First-principles data

| crystal | space group | case | functional | result |
|---|---|---|---|---|
| Hf2ZrS4Te2 | C2/m | isolated sheet, 1 layer | rVV10 | CBM depth below vacuum 5.05 eV |
| K2MnGeF6 | R-3 | (10-10) surface, 7.0 Å film | r2SCAN | computed electronic band gap 3.36 eV |